Calculated properties

Task: estimate the PBEsol (partly with r²SCAN force constants) + T-matrix and Boltzmann transport result for the point defect Cu<sub>Si</sub> in 3C-CSi (F-43m) (charge state 0, 3 unpaired spins, defect concentration 1e20 cm⁻³) (remark: the same calculation in r2SCAN missed its lab check; leaves out scattering by the defect's spin or reorientation; may not be converged in the phonon mesh; from a small supercell, whose images affect the defect strongly).
Answer: lattice thermal conductivity at 300 K with defect scattering from the mass difference only 275 W/mK and κ<sub>L</sub> (300 K, defect IFC perturbation only) 295 W/mK